{"formula": "bare W(110) versus 4H-SiC(0001), with one H on each top Si atom", "case": "initial uptake of tetrakis(dimethylamido)hafnium with no inhibitor, P_prec = 10 Pa", "xc": "transition-state theory on rev-vdW-DF2//r²SCAN+rVV10 (no better than guessing on published processes)", "remark": "this method missed its lab check on sticking probabilities; first steps on ideal surfaces, not a film's selectivity; this approach missed its lab check on selectivity; uptake on H-terminated SiC is rough; uptake on W(110) may be too high", "log10 of the uptake rate on W(110) over that on H-terminated SiC (150 °C)": 15.1, "log10 of the uptake rate on W(110) over that on H-terminated SiC (250 °C)": 14.0, "log10 of the uptake rate on W(110) over that on H-terminated SiC (350 °C)": 13.2}
{"formula": "interstitial oxygen in amorphous indium gallium oxide (In:Ga = 3:1)", "case": "site where the 0 charge state forms a peroxide anion, each O coordinated to two In, at 2.09 and 2.23 Å for one O and 2.20 and 2.22 Å for the other", "xc": "HISS", "remark": "a learned potential made the glass; not checked against measurements, and a related check on crystals missed; a single hole may be bound too weakly; one site in one model", "effective correlation energy U [eV]": -0.84}
{"formula": "gaseous Pt(cod)", "case": "name: (1,5-cyclooctadiene)platinum", "xc": "binary-encounter-Bethe (BEB) theory on Hartree-Fock orbitals with an ωB97M-V threshold", "remark": "not checked against measurements; Hartree-Fock's electronic state may differ from DFT's", "peak total electron-impact ionization cross section [Å²]": 27.0, "electron energy at the peak of the ionization cross section [eV]": 72}
{"formula": "reaction Ru(C2H5)Cp(CO)2* + H* → Ru(C2H5)(CO)2* + CpH* on Ru(0001) precovered with 7.5 H per nm²", "case": "slab area 1.59 × 10⁻¹⁴ cm² per cell", "xc": "RPBE//rev-vdW-DF2", "remark": "a lower path, on which other bonds change too, may exist; DFT didn't follow the whole path", "activation barrier from the separately adsorbed reactants [eV]": 1.72}
{"formula": "N-doped 4H-SiC (P6₃mc, 1.3×10²¹ cm⁻³, 2.78% of C sites substituted)", "case": "neutral dopant in a periodic supercell, hexagonal site with 4 Si neighbors, undoped r2SCAN lattice parameters, 3m site symmetry, without SOC", "xc": "r2SCAN", "remark": "not checked against measurements; another form is close in energy, and other methods may prefer it", "Fermi level above the conduction band edge (undoped host with as many electrons in rigid bands) [eV]": 0.378, "density of states at the Fermi level (undoped host with as many electrons in rigid bands) [per eV per cm³]": 7.7e+21}
{"formula": "reaction Ti(CH3CH(CH2)CH3)(N(CH3)2)2Cl* + H* → Ti(N(CH3)2)2Cl* + CH3CH(CH3)CH3* on Al-terminated γ-TiAl(110)", "xc": "rev-vdW-DF2", "Ti-C distance in the transition state (breaking bond) [Å]": 2.29, "C-H distance in the transition state (forming bond) [Å]": 1.59, "magnitude of the transition state's imaginary frequency (rigid slab) [cm-1]": 916, "net Bader charge on the adsorbate in the transition state [e]": -1.60, "zero-point correction to the forward barrier [eV]": -0.03}
{"formula": "bare NiSi (010) substrate (Pnma axes, b < a, c)", "case": "surface Ni atom (bonded to 4 Si, and to O of the adsorbate; 0.1 Å above the adsorbate-free surface's top heavy atom) beside intact adsorbed CF3COOH, coverage 0.89 × 10¹⁴ cm⁻²", "xc": "RPBE ΔSCF on r²SCAN+rVV10 geometries", "remark": "its lab check passed, but had no case like this; the thin slab distorts; the surface is metastable, as it has a lower form; its calibration, in a metal, may not carry over; at best metastable, as a reacted form is lower", "core-level Ni 2p3/2 binding energy (from the Fermi level, calibrated to one measured line) [eV]": 852.73}
{"formula": "cleavage of the Ge-H bond in Ge(GeH3)3-H (Ge cluster model) by aqueous HF2⁻", "case": "direct mechanism with no adduct intermediate, 3 additional explicit waters, etchant concentration 1 mol/L", "xc": "ωB97M-V/C-PCM//B3LYP-D4", "remark": "this method missed its lab check", "Gibbs energy of the reactant complex relative to the separated reactants (25 °C) [kJ/mol]": 44.5, "Gibbs energy of the transition state relative to the separated reactants (Ge-F forms, Ge-H breaks and H transfer, 25 °C) [kJ/mol]": 141.4, "Gibbs energy of the product complex relative to the separated reactants (25 °C) [kJ/mol]": 27.5}
{"formula": "gas-phase reaction AlH2(iBu) → AlH3 + Me2C=CH2", "xc": "transition-state theory on ωB97M(2)//PBE0-D3(BJ)", "remark": "not checked against measurements; the saddle lies below the separated products", "log10 of the high-pressure rate constant in s⁻¹ (200 °C)": 1.4, "log10 of the high-pressure rate constant in s⁻¹ (300 °C)": 3.4, "log10 of the high-pressure rate constant in s⁻¹ (400 °C)": 4.8}
{"formula": "HCl attack on a Si(OH)3-OSiH3 cluster representing SiO2 with Si–O bond rupture in aqueous medium", "case": "3 extra explicit H2O, preassociated etchant at 1 mol/L, alternative to the lowest path found, direct route, no adduct", "xc": "ωB97M-V/SMD//B3LYP-D4", "remark": "this method missed its lab check", "Gibbs energy barrier at 25 °C (largest rise from the reactants or any minimum reached first) [kJ/mol]": 89.4}
{"formula": "aqueous reaction Si(NH2)2NH(SiH2NH) (ring cluster model of silicon nitride) + HF2⁻ with Si–N cleavage at Si(NH2)2-NH", "case": "plus 3 explicit H2O, etchant conc. 1 M, proceeding associatively", "xc": "PBE0-D3(BJ)/SMD//B3LYP-D4", "remark": "this method missed its lab check; the change with temperature is unreliable; ωB97M-V's Si-N barriers are far below those from measured etch rates", "log10 of the Eyring rate per bond in s⁻¹ (80 °C, 1 mol/L of etchant)": 5.1}
{"formula": "a single Cu adatom at an A step (with a square microfacet), with Ni in every second site of its edge, of Cu(111)", "xc": "PBEsol", "remark": "the same calculation in r2SCAN+rVV10 missed its lab check on barriers; the added element's arrangement is assumed", "hopping barrier on the upper terrace [eV]": 0.072, "hopping barrier along the step's foot [eV]": 0.426, "barrier for descending the step by a hop, from its upper edge [eV]": 0.551, "Ehrlich-Schwoebel barrier by a hop (descent saddle less terrace saddle) [eV]": 0.365, "barrier for descending the step by exchange, from its upper edge [eV]": 0.478, "Ehrlich-Schwoebel barrier by exchange (descent saddle less terrace saddle) [eV]": 0.292}